DFT results

W4(N2)(N3Br)(N3)22 in P1; HSE06+D3; formation energy: 0.66 eV/atom
(110)-oriented half-Heusler HfPtSn surface, slab: large; the study of adsorption in HSE06+D4 (starting from r2SCAN+rVV10's structures); adsorption energy of CO by HSE06+D4: -1.77 eV
Lu2Hf2O7 (lutetium hafnate) in C2/m, (132) slab; r2SCAN meta-GGA; surface energy: 1.29 J/m2
LiSi2P3 in Cmc21, (110) surface, slab: large; the study of adsorption in HSE06+D4 (starting from r2SCAN's structures); adsorption energy of H by HSE06+D4: 0.05 eV
(301)-oriented Ir2TeS3 surface in Pnma; r2SCAN+rVV10; work function: 5.30 eV
(0001)-oriented Ni5Pt3 surface in R-3m, slab: large; r2SCAN meta-GGA; adsorption energy of F by r2SCAN: 0.54 eV
BiSiS3 in R-3; r2SCAN+rVV10; bulk modulus: 30 GPa
(111)-oriented ReFeB4 surface in Pmma; DFT (PBEsol); surface energy: 3.37 J/m2
MgCdTe2 in P-4m2; r2SCAN+rVV10; magnetic moment: 0.00 μB/atom
beta-GeS2 in P21/c; the study of doping limits (r2SCAN+rVV10, against HSE06's band edges); n-type doping limit below the conduction-band bottom: 0.01 eV; p-type doping limit above the valence-band top: 0.22 eV; higher doping limit: 0.22 eV
Li3MgBeAl7Sb4Te8 in P1; the study of doping limits (r2SCAN+rVV10, against HSE06's band edges); n-type doping limit below the conduction-band bottom: 0.84 eV; p-type doping limit above the valence-band top: 0.82 eV; lower doping limit: 0.82 eV
Ta9C10 in P-1; r2SCAN meta-GGA; density: 13.22 g/cm³; cohesive energy: 8.27 eV/atom; states at Fermi level: 0.177 per eV per atom